We ran LAK on r2SCAN geometries on a Ga atom (neighbours O at 1.91, 1.95, 2.06 and 2.06 Å; H at 1.57 Å; nearest metal Ga at 2.94 Å; 1.57 Å from the defect) at an O vacancy holding one H (charge +1; as H on metal; the missing O was bonded to 2 Ga and 1 Zn; nearest metals Ga at 1.9 Å, Zn at 2.4 Å, Ga at 2.9 Å, Ga at 3.0 Å and In at 3.5 Å) in amorphous InGaZnO4 (remark: such values missed their lab check; a learned potential made the glass) and found that its C_Q (e²qQ/h) of ⁷¹Ga is -21.5 MHz and its ηQ is 0.65.
We ran PBE0-D3(BJ)//ωB97X-D3(BJ) on the gas-phase dissociative electron attachment e⁻ + SiMeCl3 → SiMeCl2 + Cl⁻ (remark: not checked against measurements) and found that its 0 K thermochemical threshold energy is 1.17 eV.